compound; symmetry; system; theory; remark; surface energy σ [J/m2]
tetragonal As6 Ge1 Os1 Re2 (112); I4/mmm; -; r2SCAN+rVV10; -; 1.03
YHfRe3Os; P63mc; (11-23) surface; r2SCAN; -; 2.80
Li7VAs4; C2/c; (100) surface; r2SCAN+rVV10; -; 0.63
monoclinic P1 Ru1 Se1 (100); P2_1/c; -; r2SCAN; -; 0.83
triclinic Au1 Ga7 Gd8 O24 (10-1); P-1; -; r2SCAN; -; 1.12
tetragonal Cs2 Ge3 Pt4 Si1 (001); P-4m2; -; RPBE; -; 0.17
tetragonal Al2 Au4 Zr1 (001); I4/mmm; -; r2SCAN; -; 1.06
cubic Co2 Fe1 Mn1 (210); Fm-3m; -; r2SCAN; -; 2.68
monoclinic B2 S3 (010); Cm; -; r2SCAN+rVV10; -; 0.77
monoclinic Al2 Ga1 N5 Si1 Zn1 (100); P2_1; -; r2SCAN; -; 2.16
hexagonal Ba1 H6 K1 Lu1 (11-21); P-6m2; -; r2SCAN+rVV10; perhaps lowered by a distortion; 0.57
hexagonal Ca1 Mo1 N4 Ti2 (10-11); P6_3/mmc; -; r2SCAN; perhaps lowered by a distortion; 1.28
monoclinic Ba1 Cu3 Pa1 Se5 (10-1); C2/m; -; r2SCAN; -; 0.30
tetragonal Ag20 Bi3 F32 Ru1 (110); I-4; -; r2SCAN; perhaps lowered by a distortion; 0.42
trigonal In1 O6 Te1 Tl1 (10-11); P321; -; r2SCAN+rVV10; may be polar; 1.31
monoclinic O5 Ta2 (001); C2/m; -; r2SCAN; -; 0.48